Relaxed structures from a DFT study of Si2Cl6 adsorbed on hydroxylated monoclinic HfO2(-111), with 2.3 terminal OH, 2.3 bridging OH and 2.3 H2O per nm²

They can include metastable forms and reference structures, such as a clean host or a free molecule. Learned potentials proposed many of the starting structures, and made any amorphous part.

A slab (Cl6H24Hf36O84Si2), relaxed in r2SCAN+rVV10 with the first 54 atoms held:
152
Lattice="11.8704 0 0 -4.9449 11.0328 0 0 0 32" pbc="T T F"
H 5.781 0.335 5.001
H 0.175 4.016 5.002
H 6.436 7.677 5
H 2.74 1.61 5.149
H 3.403 8.965 5.148
O 3.085 2.509 5.249
H 2.27 3.106 5.204
H 9.008 5.277 5.155
O -2.521 6.178 5.25
H 8.532 6.772 5.204
O 3.746 9.864 5.249
H 2.93 10.46 5.204
O 6.57 0.337 5.549
O 7.226 7.679 5.548
O 0.965 4.016 5.55
H 7.351 2.435 5.778
H 1.745 6.111 5.779
H -3.86 9.795 5.774
O 7.866 3.129 6.224
O 2.26 6.805 6.224
O -3.345 10.486 6.223
O 10.631 0.476 6.784
O 5.026 4.154 6.785
O -0.58 7.831 6.784
O 4.208 0.469 6.934
O -1.397 4.146 6.936
O 4.867 7.824 6.936
Hf 9.511 2.274 7.338
Hf 3.906 5.952 7.338
Hf -1.699 9.63 7.337
Hf 3.778 2.548 7.42
Hf -1.828 6.225 7.42
Hf 4.438 9.903 7.42
O 8.237 0.675 7.487
O 2.632 4.353 7.487
O -2.974 8.031 7.483
Hf 6.253 0.118 7.598
O 1.75 1.951 7.561
Hf 0.649 3.796 7.598
O 8.016 5.628 7.565
Hf 6.913 7.473 7.598
O 2.41 9.307 7.561
Hf 0.501 0.396 7.899
Hf 6.766 4.074 7.9
Hf 1.161 7.751 7.899
O 5.815 2.093 8.199
O 0.21 5.771 8.199
O 6.476 9.449 8.198
O -0.583 2.231 8.48
O 5.682 5.909 8.48
O 0.077 9.586 8.479
O 8.479 3.11 8.806
O 2.873 6.789 8.806
O -2.731 10.466 8.805
O 3.753 2.862 9.448
O -1.876 6.514 9.465
O 4.409 10.225 9.453
O 6.626 0.175 9.849
O 1.01 3.858 9.839
O 7.282 7.513 9.837
O 0.193 0.281 10.029
O 6.472 3.976 10.017
O 0.861 7.646 10.019
Hf 5.47 2 10.359
Hf -0.153 5.676 10.353
Hf 6.126 9.345 10.355
O 4.855 7.762 10.545
O 4.205 0.415 10.569
Hf -0.258 2.293 10.647
O -1.397 4.088 10.602
Hf 5.993 5.971 10.61
Hf 0.387 9.656 10.62
Hf 8.523 3.505 10.824
O 4.034 5.372 10.842
Hf 2.906 7.187 10.798
O -1.564 9.026 10.804
Hf -2.701 10.834 10.799
O 9.665 1.686 10.887
Hf 8.394 0.096 11.039
Hf 2.789 3.772 11.018
Hf -2.823 7.45 11.053
O 1.787 1.809 11.336
O 8.008 5.485 11.412
O 2.416 9.171 11.381
O 7.263 1.979 11.575
O 1.611 5.631 11.592
O -3.968 9.265 11.582
O 4.499 2.912 11.916
O 5.107 10.149 11.938
O -1.087 6.598 11.953
O 6.022 6.419 12.623
O 0.411 10.014 12.63
O -0.197 2.691 12.66
O 3.192 7.251 12.921
O -2.317 10.902 12.893
O 8.909 3.695 13.064
O 8.026 0.013 13.172
O 2.42 3.677 13.15
O -3.164 7.339 13.212
O 0.172 0.118 13.468
Hf 1.527 1.641 13.471
Hf 2.136 9.097 13.522
Hf 7.681 5.428 13.555
O 6.475 3.836 13.726
Hf 1.959 5.65 13.706
Hf 7.601 1.997 13.791
Hf -3.597 9.375 13.794
O 5.631 1.43 13.878
Hf 4.46 3.251 13.947
O 0.894 7.504 13.928
O -0.053 5.108 13.997
Hf -1.11 6.99 13.975
Hf 5.158 10.603 13.951
Hf 4.959 7.223 14.101
Hf -0.604 10.891 14.12
Hf -1.206 3.432 14.211
O 6.35 8.782 14.15
O 9.638 1.595 14.399
O 3.917 5.344 14.448
O -1.522 8.96 14.403
O 3.274 1.661 14.581
O 3.884 8.998 14.612
O 9.316 5.464 15.005
O 0.503 2.429 15.086
O 6.44 6.197 15.156
O 1.07 10.053 15.182
O -3.443 10.515 15.546
H 1.587 10.736 15.644
O 7.269 1.771 15.817
H 0.898 2.663 15.928
O 1.669 5.465 15.932
H 6.93 6.669 15.855
H 6.939 10.715 15.993
H 5.946 2.659 16.136
O 5.155 3.289 16.077
O 5.928 10.832 16.054
H 0.786 5.775 16.239
O -0.804 6.635 16.174
H 10.741 0.725 16.297
H 5.551 4.157 16.261
H -2.939 10.107 16.258
H 7.979 1.969 16.437
H 2.341 5.625 16.602
Si -2.324 5.774 16.712
H -0.621 7.411 16.731
Cl -3.445 7.745 16.703
Cl -1.202 3.737 16.829
Cl 7.761 4.656 17.385
Si -1.794 6.258 18.995
Cl -0.498 7.916 18.979
Cl -0.775 4.803 20.028
Cl 8.495 6.81 20.163

A slab (Cl6H24Hf36O84Si2), relaxed in r2SCAN+rVV10 with the first 54 atoms held:
152
Lattice="11.8704 0 0 -4.9449 11.0328 0 0 0 32" pbc="T T F"
H 5.781 0.335 5.001
H 0.175 4.016 5.002
H 6.436 7.677 5
H 2.74 1.61 5.149
H 3.403 8.965 5.148
O 3.085 2.509 5.249
H 2.27 3.106 5.204
H 9.008 5.277 5.155
O -2.521 6.178 5.25
H 8.532 6.772 5.204
O 3.746 9.864 5.249
H 2.93 10.46 5.204
O 6.57 0.337 5.549
O 7.226 7.679 5.548
O 0.965 4.016 5.55
H 7.351 2.435 5.778
H 1.745 6.111 5.779
H -3.86 9.795 5.774
O 7.866 3.129 6.224
O 2.26 6.805 6.224
O -3.345 10.486 6.223
O 10.631 0.476 6.784
O 5.026 4.154 6.785
O -0.58 7.831 6.784
O 4.208 0.469 6.934
O -1.397 4.146 6.936
O 4.867 7.824 6.936
Hf 9.511 2.274 7.338
Hf 3.906 5.952 7.338
Hf -1.699 9.63 7.337
Hf 3.778 2.548 7.42
Hf -1.828 6.225 7.42
Hf 4.438 9.903 7.42
O 8.237 0.675 7.487
O 2.632 4.353 7.487
O -2.974 8.031 7.483
Hf 6.253 0.118 7.598
O 1.75 1.951 7.561
Hf 0.649 3.796 7.598
O 8.016 5.628 7.565
Hf 6.913 7.473 7.598
O 2.41 9.307 7.561
Hf 0.501 0.396 7.899
Hf 6.766 4.074 7.9
Hf 1.161 7.751 7.899
O 5.815 2.093 8.199
O 0.21 5.771 8.199
O 6.476 9.449 8.198
O -0.583 2.231 8.48
O 5.682 5.909 8.48
O 0.077 9.586 8.479
O 8.479 3.11 8.806
O 2.873 6.789 8.806
O -2.731 10.466 8.805
O 4.401 10.2 9.447
O 3.739 2.843 9.454
O -1.863 6.537 9.459
O 6.62 0.155 9.837
O 1.014 3.857 9.829
O 7.272 7.51 9.845
O 0.204 0.296 10.021
O 6.465 3.975 10.018
O 0.861 7.641 10.027
Hf 5.479 1.982 10.334
Hf -0.147 5.673 10.345
Hf 6.123 9.351 10.351
O 4.21 0.414 10.592
Hf -0.273 2.299 10.605
O -1.413 4.093 10.552
O 4.869 7.76 10.623
Hf 5.992 5.974 10.653
Hf 0.39 9.646 10.652
O 9.655 1.687 10.844
Hf 8.501 3.495 10.811
O 4.031 5.357 10.8
Hf 2.913 7.153 10.816
O -1.559 9.025 10.829
Hf -2.691 10.843 10.81
Hf 8.391 0.106 11.024
Hf 2.773 3.789 11.013
Hf -2.831 7.451 11.036
O 1.777 1.821 11.372
O 8.016 5.492 11.393
O 2.447 9.134 11.386
O 7.224 1.955 11.56
O 1.612 5.63 11.595
O -3.968 9.289 11.553
O 4.535 2.953 11.906
O 5.152 10.238 11.909
O -1.111 6.534 11.954
O -0.203 2.799 12.593
O 5.966 6.267 12.701
O 0.421 10.008 12.653
O 8.816 3.559 12.941
O -2.326 10.898 12.931
O 3.296 7.137 13.035
O 8.04 0.033 13.126
O 2.487 3.74 13.15
O -3.182 7.361 13.176
O 0.2 0.17 13.542
Hf 1.465 1.708 13.476
Hf 7.742 5.372 13.531
Hf 2.153 9.049 13.493
Hf 7.582 1.941 13.837
Hf 1.968 5.657 13.795
O 0.88 7.476 13.782
Hf -3.558 9.375 13.758
O 5.598 1.391 13.859
Hf 4.513 3.155 13.873
Hf -1.132 6.905 13.946
Hf 5.141 10.663 13.921
O 6.505 3.773 13.979
O 6.348 8.822 14.022
Hf -1.277 3.515 14.09
O 0.07 5.1 14.12
Hf 5.083 7.322 14.234
Hf -0.612 10.842 14.22
O 9.624 1.669 14.444
O -1.546 8.915 14.423
O 3.229 1.667 14.499
O 3.924 9.096 14.504
O -2.353 5.309 14.631
O 3.936 5.1 14.872
O 0.287 2.489 15.132
O 6.781 6.324 15.131
O 1.138 9.877 15.144
H 1.685 10.558 15.592
O -3.573 10.107 15.695
O 7.26 1.281 15.789
H 0.864 2.894 15.811
H 6.611 5.803 15.933
O 2.064 5.93 15.942
O 5.891 10.87 16.03
H 10.979 0.794 16.095
H 6.835 10.496 16.068
O -0.416 7.176 16.209
H -0.078 8.089 16.204
O 4.554 0.49 16.432
H 8.015 1.286 16.385
H -2.992 9.727 16.357
H 5.465 0.861 16.495
H 1.299 6.144 16.498
H 3.957 1.235 16.624
Si 3.554 5.213 16.585
Cl 4.546 7.332 16.716
Cl 2.54 3.197 16.906
H -1.002 7.092 16.97
Cl 5.493 4.192 17.066
Si 2.962 5.502 18.892
Cl 0.865 5.641 18.948
Cl 3.605 7.192 19.869
Cl 3.469 3.947 20.122

A slab (Cl6H24Hf36O84Si2), relaxed in r2SCAN+rVV10 with the first 54 atoms held:
152
Lattice="11.8704 0 0 -4.9449 11.0328 0 0 0 32" pbc="T T F"
H 5.781 0.335 5.001
H 0.175 4.016 5.002
H 6.436 7.677 5
H 2.74 1.61 5.149
H 3.403 8.965 5.148
O 3.085 2.509 5.249
H 2.27 3.106 5.204
H 9.008 5.277 5.155
O -2.521 6.178 5.25
H 8.532 6.772 5.204
O 3.746 9.864 5.249
H 2.93 10.46 5.204
O 6.57 0.337 5.549
O 7.226 7.679 5.548
O 0.965 4.016 5.55
H 7.351 2.435 5.778
H 1.745 6.111 5.779
H -3.86 9.795 5.774
O 7.866 3.129 6.224
O 2.26 6.805 6.224
O -3.345 10.486 6.223
O 10.631 0.476 6.784
O 5.026 4.154 6.785
O -0.58 7.831 6.784
O 4.208 0.469 6.934
O -1.397 4.146 6.936
O 4.867 7.824 6.936
Hf 9.511 2.274 7.338
Hf 3.906 5.952 7.338
Hf -1.699 9.63 7.337
Hf 3.778 2.548 7.42
Hf -1.828 6.225 7.42
Hf 4.438 9.903 7.42
O 8.237 0.675 7.487
O 2.632 4.353 7.487
O -2.974 8.031 7.483
Hf 6.253 0.118 7.598
O 1.75 1.951 7.561
Hf 0.649 3.796 7.598
O 8.016 5.628 7.565
Hf 6.913 7.473 7.598
O 2.41 9.307 7.561
Hf 0.501 0.396 7.899
Hf 6.766 4.074 7.9
Hf 1.161 7.751 7.899
O 5.815 2.093 8.199
O 0.21 5.771 8.199
O 6.476 9.449 8.198
O -0.583 2.231 8.48
O 5.682 5.909 8.48
O 0.077 9.586 8.479
O 8.479 3.11 8.806
O 2.873 6.789 8.806
O -2.731 10.466 8.805
O 3.74 2.845 9.458
O -1.865 6.527 9.465
O 4.397 10.206 9.456
O 6.62 0.159 9.837
O 1.016 3.862 9.847
O 7.279 7.508 9.841
O 0.199 0.293 10.021
O 6.468 3.971 10.023
O 0.869 7.641 10.026
Hf 5.468 1.989 10.359
Hf -0.155 5.676 10.358
Hf 6.123 9.353 10.357
O 4.208 0.411 10.603
Hf -0.269 2.301 10.625
O -1.407 4.094 10.583
Hf 5.998 5.969 10.625
O 4.864 7.768 10.593
Hf 0.396 9.646 10.619
O 9.653 1.684 10.832
Hf 8.509 3.486 10.817
O 4.027 5.365 10.819
Hf 2.915 7.179 10.808
O -1.561 9.03 10.811
Hf -2.702 10.838 10.805
Hf 8.393 0.098 11.04
Hf 2.797 3.766 11.034
Hf -2.819 7.454 11.047
O 1.763 1.811 11.373
O 8.029 5.482 11.403
O 2.433 9.161 11.4
O 7.236 1.938 11.567
O 1.614 5.625 11.623
O -3.975 9.284 11.556
O 4.513 2.921 11.932
O 5.16 10.261 11.932
O -1.079 6.587 11.964
O -0.234 2.721 12.636
O 5.994 6.321 12.639
O 0.418 9.98 12.628
O 3.217 7.231 12.944
O -2.373 10.904 12.916
O 8.849 3.546 12.952
O 8.037 0 13.187
O 2.44 3.674 13.183
O -3.179 7.356 13.187
Hf 1.487 1.692 13.501
Hf 7.742 5.381 13.532
Hf 2.141 9.066 13.547
O 0.222 0.128 13.747
Hf 1.954 5.65 13.718
Hf 7.603 1.974 13.803
Hf -3.613 9.333 13.786
O 5.612 1.419 13.877
O 6.498 3.817 13.854
O 6.269 8.772 13.913
Hf 4.484 3.208 13.977
Hf -1.147 6.926 14.002
O 0.909 7.485 13.992
Hf 5.133 10.59 13.97
O 0.044 5.107 14.059
Hf 5.002 7.2 14.125
Hf -0.611 10.862 14.088
Hf -1.263 3.496 14.151
O -1.561 8.993 14.407
O 9.637 1.624 14.465
O 3.996 5.307 14.487
O 3.217 1.61 14.606
O -2.379 5.307 14.622
O 3.886 8.989 14.636
O 0.367 2.481 15.15
O 6.663 6.343 15.175
O 1.058 10.06 15.177
H 1.562 10.768 15.62
H 7.17 6.997 15.683
O 7.274 1.699 15.837
H 3.08 5.195 15.785
O -3.896 9.166 15.83
H 0.784 2.957 15.879
O 2.102 5.141 16.038
O 5.076 3.088 16.137
O 5.851 10.664 16.114
H 11.133 0.533 16.219
H 5.948 2.594 16.214
O -0.977 7.103 16.229
H 6.662 10.069 16.189
H 8.047 1.693 16.408
H -3.116 9.114 16.39
H -0.319 7.743 16.539
H 5.114 3.895 16.677
H -0.829 6.26 16.72
Cl -0.289 4.442 17.426
Si 1.996 4.979 17.701
Cl 1.68 8.412 17.839
Cl 4.151 5.659 17.879
Cl 2.36 3.091 18.426
Si 1.443 6.788 19.096
Cl -0.474 6.881 19.791
Cl 2.66 6.971 20.709

A slab (Cl6H24Hf36O84Si2), relaxed in r2SCAN+rVV10 with the first 54 atoms held:
152
Lattice="11.8704 0 0 -4.9449 11.0328 0 0 0 32" pbc="T T F"
H 5.781 0.335 5.001
H 0.175 4.016 5.002
H 6.436 7.677 5
H 2.74 1.61 5.149
H 3.403 8.965 5.148
O 3.085 2.509 5.249
H 2.27 3.106 5.204
H 9.008 5.277 5.155
O -2.521 6.178 5.25
H 8.532 6.772 5.204
O 3.746 9.864 5.249
H 2.93 10.46 5.204
O 6.57 0.337 5.549
O 7.226 7.679 5.548
O 0.965 4.016 5.55
H 7.351 2.435 5.778
H 1.745 6.111 5.779
H -3.86 9.795 5.774
O 7.866 3.129 6.224
O 2.26 6.805 6.224
O -3.345 10.486 6.223
O 10.631 0.476 6.784
O 5.026 4.154 6.785
O -0.58 7.831 6.784
O 4.208 0.469 6.934
O -1.397 4.146 6.936
O 4.867 7.824 6.936
Hf 9.511 2.274 7.338
Hf 3.906 5.952 7.338
Hf -1.699 9.63 7.337
Hf 3.778 2.548 7.42
Hf -1.828 6.225 7.42
Hf 4.438 9.903 7.42
O 8.237 0.675 7.487
O 2.632 4.353 7.487
O -2.974 8.031 7.483
Hf 6.253 0.118 7.598
O 1.75 1.951 7.561
Hf 0.649 3.796 7.598
O 8.016 5.628 7.565
Hf 6.913 7.473 7.598
O 2.41 9.307 7.561
Hf 0.501 0.396 7.899
Hf 6.766 4.074 7.9
Hf 1.161 7.751 7.899
O 5.815 2.093 8.199
O 0.21 5.771 8.199
O 6.476 9.449 8.198
O -0.583 2.231 8.48
O 5.682 5.909 8.48
O 0.077 9.586 8.479
O 8.479 3.11 8.806
O 2.873 6.789 8.806
O -2.731 10.466 8.805
O 3.737 2.853 9.456
O -1.862 6.534 9.457
O 4.398 10.194 9.452
O 6.625 0.146 9.835
O 1.019 3.859 9.841
O 7.269 7.516 9.846
O 0.203 0.297 10.019
O 6.464 3.977 10.025
O 0.87 7.64 10.026
Hf 5.47 1.987 10.34
Hf -0.145 5.675 10.353
Hf 6.123 9.349 10.354
O 4.213 0.409 10.589
Hf -0.269 2.299 10.613
O -1.406 4.095 10.568
O 4.86 7.764 10.621
Hf 0.398 9.639 10.619
Hf 5.991 5.982 10.67
O 9.654 1.682 10.831
Hf 8.505 3.496 10.799
O 4.033 5.357 10.837
Hf 2.912 7.154 10.833
O -1.56 9.037 10.812
Hf -2.698 10.847 10.798
Hf 8.397 0.095 11.027
Hf 2.782 3.778 11.04
Hf -2.824 7.464 11.032
O 1.775 1.82 11.375
O 8.027 5.495 11.382
O 2.44 9.132 11.418
O 7.234 1.944 11.547
O 1.612 5.627 11.624
O -3.971 9.298 11.553
O 4.509 2.9 11.917
O -1.093 6.586 11.941
O 5.162 10.249 11.923
O -0.213 2.737 12.612
O 0.424 9.979 12.627
O 5.988 6.327 12.704
O 8.852 3.55 12.912
O -2.351 10.918 12.91
O 8.035 0.023 13.145
O 3.24 7.186 13.052
O 2.472 3.696 13.2
O -3.176 7.371 13.173
Hf 1.494 1.704 13.492
Hf 7.736 5.377 13.503
Hf 2.142 9.056 13.545
O 0.214 0.173 13.633
Hf 7.61 1.965 13.764
O 6.512 3.774 13.826
Hf 1.934 5.652 13.828
Hf -3.584 9.372 13.773
O 5.623 1.372 13.859
Hf 4.513 3.115 13.93
Hf 5.144 10.65 13.944
O 0.009 5.106 13.99
Hf -1.163 6.916 13.955
O 0.882 7.487 13.98
O 6.32 8.829 14.026
Hf -1.281 3.509 14.091
Hf -0.612 10.824 14.1
Hf 5.041 7.32 14.281
O 9.627 1.658 14.449
O -1.54 8.959 14.364
O 3.237 1.599 14.615
O 4.081 5.205 14.557
O 9.486 5.287 14.619
O 3.897 9.106 14.566
O 6.777 6.294 15.112
O 0.35 2.524 15.156
O 1.057 10.027 15.193
H 3.991 5.279 15.523
H 1.572 10.738 15.619
O 7.267 1.632 15.809
H 0.864 3.032 15.793
O -3.649 9.845 15.774
O 1.887 5.317 15.917
H 7.026 6.467 16.021
H 11.073 0.757 16.117
O 5.177 3.114 16.132
H 6.773 10.376 16.144
O 5.884 10.853 16.07
H 5.986 2.496 16.163
O -1.132 7.121 16.226
H 8.038 1.612 16.382
H 5.523 3.969 16.421
H -3.013 9.451 16.375
H -0.446 7.708 16.576
H -1.107 6.305 16.754
Cl 4.546 7.137 16.756
Si 1.536 5.339 17.449
Cl -0.394 4.468 17.7
Cl 2.54 2.05 18.037
Cl 1.353 7.208 18.279
Si 2.72 3.908 18.871
Cl 4.682 4.352 19.178
Cl 1.792 3.918 20.686

A slab (Cl6H24Hf36O84Si2), relaxed in r2SCAN+rVV10 with the first 54 atoms held:
152
Lattice="11.8704 0 0 -4.9449 11.0328 0 0 0 32" pbc="T T F"
H 5.781 0.335 5.001
H 0.175 4.016 5.002
H 6.436 7.677 5
H 2.74 1.61 5.149
H 3.403 8.965 5.148
O 3.085 2.509 5.249
H 2.27 3.106 5.204
H 9.008 5.277 5.155
O -2.521 6.178 5.25
H 8.532 6.772 5.204
O 3.746 9.864 5.249
H 2.93 10.46 5.204
O 6.57 0.337 5.549
O 7.226 7.679 5.548
O 0.965 4.016 5.55
H 7.351 2.435 5.778
H 1.745 6.111 5.779
H -3.86 9.795 5.774
O 7.866 3.129 6.224
O 2.26 6.805 6.224
O -3.345 10.486 6.223
O 10.631 0.476 6.784
O 5.026 4.154 6.785
O -0.58 7.831 6.784
O 4.208 0.469 6.934
O -1.397 4.146 6.936
O 4.867 7.824 6.936
Hf 9.511 2.274 7.338
Hf 3.906 5.952 7.338
Hf -1.699 9.63 7.337
Hf 3.778 2.548 7.42
Hf -1.828 6.225 7.42
Hf 4.438 9.903 7.42
O 8.237 0.675 7.487
O 2.632 4.353 7.487
O -2.974 8.031 7.483
Hf 6.253 0.118 7.598
O 1.75 1.951 7.561
Hf 0.649 3.796 7.598
O 8.016 5.628 7.565
Hf 6.913 7.473 7.598
O 2.41 9.307 7.561
Hf 0.501 0.396 7.899
Hf 6.766 4.074 7.9
Hf 1.161 7.751 7.899
O 5.815 2.093 8.199
O 0.21 5.771 8.199
O 6.476 9.449 8.198
O -0.583 2.231 8.48
O 5.682 5.909 8.48
O 0.077 9.586 8.479
O 8.479 3.11 8.806
O 2.873 6.789 8.806
O -2.731 10.466 8.805
O 3.732 2.857 9.442
O -1.861 6.509 9.449
O 4.397 10.197 9.46
O 6.624 0.157 9.834
O 0.998 3.832 9.846
O 7.285 7.516 9.844
O 0.202 0.292 10.019
O 6.465 3.967 10.027
O 0.876 7.663 10.024
Hf 5.457 1.998 10.341
Hf 6.127 9.34 10.334
Hf -0.134 5.668 10.354
O 4.197 0.409 10.547
O 4.867 7.768 10.584
Hf 0.392 9.656 10.613
Hf -0.28 2.294 10.669
O -1.392 4.084 10.66
Hf 5.998 5.97 10.667
O 9.64 1.672 10.785
Hf 8.513 3.464 10.816
O 4.046 5.359 10.841
Hf 2.917 7.173 10.818
O -1.565 9.043 10.819
Hf -2.699 10.86 10.788
Hf 8.394 0.107 11.039
Hf 2.779 3.778 11.019
Hf -2.804 7.446 11.01
O 1.739 1.81 11.39
O 8.071 5.452 11.379
O 2.44 9.189 11.412
O 7.223 1.93 11.548
O 1.633 5.629 11.548
O -3.979 9.307 11.578
O 4.446 2.839 11.908
O -1.076 6.608 11.91
O 5.209 10.276 11.919
O 0.43 10.091 12.629
O -0.341 2.518 12.736
O 6.045 6.377 12.654
O -2.367 10.895 12.9
O 3.247 7.247 12.962
O 8.9 3.423 13.06
O 2.386 3.678 13.148
O -3.153 7.363 13.125
O 8.152 0.121 13.22
Hf 1.47 1.696 13.513
O 6.415 3.817 13.525
Hf 7.74 5.36 13.48
Hf 2.134 9.073 13.507
O 0.882 7.529 13.737
Hf -3.592 9.302 13.703
Hf 7.475 2.022 13.779
Hf 2.01 5.67 13.765
Hf 4.426 3.262 13.924
O 0.013 5.107 13.908
Hf -1.136 6.941 13.935
O 6.307 8.727 13.95
Hf 5.211 10.485 13.925
O 0.308 0.07 14.005
O 5.606 1.423 14.008
Hf -0.643 10.875 14.107
Hf -1.223 3.608 14.278
O 4.016 5.26 14.335
Hf 4.972 7.162 14.257
O -2.368 5.391 14.537
O -1.628 9.012 14.483
O 3.881 9.047 14.546
O 3.225 1.628 14.574
O 9.941 1.394 14.991
O 6.714 6.141 15.104
O 0.564 2.701 15.167
O 1.001 9.942 15.196
O 7.411 2.459 15.74
H 1.071 3.332 15.701
O 1.736 5.645 15.805
H 1.512 10.45 15.838
H 7.097 6.5 15.91
O -3.887 8.777 15.899
H 6.032 3.042 16.092
O 5.082 3.415 16.054
H 0.418 6.435 16.13
O -0.427 7.009 16.077
H -0.109 7.916 16.198
H 7.172 9.23 16.21
O 5.666 10.372 16.226
H 8.102 2.784 16.33
H 5.144 4.353 16.284
H 2.5 5.825 16.367
H -3.172 9.046 16.489
Si 10.331 1.028 16.561
H 5.079 9.719 16.652
Cl 10.064 3.594 16.815
Cl 4.608 7.289 16.788
Cl 2.097 0.327 17.215
Cl 8.755 0.748 17.877
Si 0.403 1.331 17.893
Cl 1.104 3.187 18.354
Cl -0.061 0.391 19.653
